Simulation summary

Hf2GaC (R-3m) by PET-MAD-S 1.6 (machine-learned potential) → volume 16.2 Å³/atom
orthorhombic Co6PdRh (Amm2) by PET-OMat-S (machine-learned potential) → volume 11.9 Å³/atom
Zr2CoPt (Pmc21) by DFT-r2SCAN → volume 17.7 Å³/atom
monoclinic CdNaO2Rb (C2/c) by DFT-PBEsol → volume 17.9 Å³/atom
rhombohedral Cu6Pt (R-3m) by r2SCAN+D3(BJ) → volume 11.9 Å³/atom
IrInO4 (P2/c) by SevenNet-l3i5 (machine-learned potential) → volume 12.2 Å³/atom
tetragonal GeNiSi (P4/mmm) by DFT-PBEsol → volume 14.1 Å³/atom
LiAlSe2 (I-42d) by DFT-PBEsol → volume 23.1 Å³/atom
tetragonal Co2PtRh (I-4m2) by SevenNet-0 (machine-learned potential) → volume 13.1 Å³/atom
tetragonal CuIn (P4/mmm) by BEEF-vdW → volume 18.5 Å³/atom
monoclinic S3Sc6Se2 (C2/m) by DFT-r2SCAN → volume 19.8 Å³/atom
cubic BeC2Mg3 (Pn-3m) by DFT-HSE06 → volume 11.7 Å³/atom
tetragonal FeMnTa2 (P4/mmm) by MACE-MPA-0 (machine-learned potential) → volume 14.3 Å³/atom
Sb6S4Te5 (C2/m) by HSE06+D3 → volume 29.0 Å³/atom
orthorhombic CrTaTi (Imma) by DFT-PBEsol → volume 14.9 Å³/atom
tetragonal As2Cs2MgPb (P-4m2) by DFT-r2SCAN → volume 35.2 Å³/atom